the reaction Ru(C2H5)Cp(CO)2* → Ru(C2H4)Cp(CO)2* + H* on Ru(0001) precovered with 7.5 H per nm² (1.59 nm² cell) was studied in harmonic transition-state theory on r2SCAN+rVV10//rev-vdW-DF2 (remark: the same calculation in rev-vdW-DF2 missed its lab check on clean surfaces' barriers; may be too fast, as any rise to the separated fragments isn't counted), where its log10 of the rate constant of the forward reaction in s⁻¹ at 200 °C equals 7.2, its log10 of the rate constant of the forward reaction in s⁻¹ at 300 °C equals 8.2, its log10 of the rate constant of the forward reaction in s⁻¹ at 400 °C equals 8.9 and its log10 of the reactive uptake coefficient at 300 °C, excluding site blocking by the layer equals 0.0.
Within harmonic transition-state theory on rev-vdW-DF2, the reaction MoH2Cp2* → MoH2(Cp)* + (Cp)* on Mo(110) precovered with 1.1 (Cp) per nm² (1.75 nm² of surface per periodic cell) (remark: this method missed its lab check on clean surfaces' barriers; it may split as it lands; the barrier may be far too high, as the path may not begin at the reactant's lowest pose; may be too fast, as any rise to the separated fragments isn't counted) is found to have a log10 of the rate constant of the forward reaction in s⁻¹ at 200 °C of 7.6, a log10 of the rate constant of the forward reaction in s⁻¹ at 300 °C of 8.6 and a log10 of the rate constant of the forward reaction in s⁻¹ at 400 °C of 9.3.
Within harmonic transition-state theory on RPBE//rev-vdW-DF2, H2O* + O* → 2 OH* on the Rh(111) surface (remark: a lower minimum lies just before the saddle) is found to have a log10(k_f/s⁻¹) at 200 °C, per site at unit coverages of 6.7, a log10(k_f/s⁻¹) at 300 °C, per site at unit coverages of 7.7 and a log10(k_f/s⁻¹) at 400 °C, per site at unit coverages of 8.5.